Formula	Symmetry	Case	Theory	Remark	Substitution energy [eV]
TiCoSi	P-62m	Cd substituting for Ti, 1 in 9	HSE06	-	3.2
L12 TaCo3	Pm-3m	Na substituting for Co, 1 in 24	MACE-MPA-0 (machine-learned potential)	-	4.0
tetragonal TaAl	I4_1/amd	gallium replacing aluminum (Ga_Al), 1 in 18	r2SCAN+SOC	-	0.1
orthorhombic Ca2CdBi2	Cmc2_1	indium replacing cadmium (In_Cd), 1 in 6	r2SCAN+SOC	doubtful: it includes the strain energy of another functional's geometry	0.7